When GB diffusion of Au in the Σ5 (210)[001] symmetric tilt GB of fcc Rh is calculated with r²SCAN (remark: this method missed its lab check), the Em of the Au–vacancy complex on Rh sites, ∥ [001] is 1.54 eV, the Em of the Au–vacancy complex on Rh sites, ∥ [1-20] is 1.71 eV, the Em of the Au interstitial/interstitialcy along [001] is 1.49 eV and the Em of the Au interstitial/interstitialcy along [1-20] is 2.06 eV.